Calculated properties

compound; space group; theory; K0 [GPa]
Ir2CaBa7O12; R32; r²SCAN; 96